reaction of Ru(acac)2* with O* to form Ru(CH₃C(O)CHC(CH₂)O)(acac)* and OH* on the Ru(0001) surface, acac: acetylacetonate by harmonic transition-state theory on r2SCAN+rVV10//rev-vdW-DF2 (remark: the same calculation in rev-vdW-DF2 missed its lab check on barriers) -> log10 of the forward rate constant in site⁻¹ s⁻¹ at 200 °C and unit coverages 2.3, log10 of the forward rate constant in site⁻¹ s⁻¹ at 300 °C and unit coverages 4.4, log10 of the forward rate constant in site⁻¹ s⁻¹ at 400 °C and unit coverages 5.9, log10 of the reverse rate constant in s⁻¹ at 300 °C, per site at unit coverages 3.4